Compound  System  Theory  Remark  Result
a shorted capacitor of tetragonal (P4mm) BaTiO3 (001) between SrO-ended SrRuO3(001) electrodes  17 cation planes thick, ending in TiO2, cubic perovskite SrRuO3 strained to fit the film, abrupt single-domain model, with Hf in place of all the outermost cations at its top interface, polarized toward the top interface, at the interface that the polarization points away from  r2SCAN+rVV10  not checked against measurements  areal density of contacts from the film's Ti to the electrode's Sr 25.4 per nm²; shortest length of contacts from the film's Ti to the electrode's Sr 3.40 Å; mean length of contacts from the film's Ti to the electrode's Sr 3.40 Å; areal density of contacts from the film's Ba to the electrode's Sr 6.4 per nm²; shortest length of contacts from the film's Ba to the electrode's Sr 3.90 Å; mean length of contacts from the film's Ba to the electrode's Sr 3.90 Å
shorted PbTiO3 FeCAP (P4mm phase, (001) orientation) with SrO-terminated SrRuO3(001) on both sides  17 cation planes thick, ending in TiO2, at -1% biaxial strain, cubic perovskite SrRuO3 strained to fit the film, abrupt single-domain model, at the interface that the polarization points toward  r2SCAN+rVV10  not checked against measurements  areal density of contacts from the film's Ti to the electrode's Sr 27.1 per nm²; shortest length of contacts from the film's Ti to the electrode's Sr 3.40 Å; mean length of contacts from the film's Ti to the electrode's Sr 3.40 Å; areal density of contacts from the film's Pb to the electrode's Sr 6.8 per nm²; shortest length of contacts from the film's Pb to the electrode's Sr 4.03 Å; mean length of contacts from the film's Pb to the electrode's Sr 4.03 Å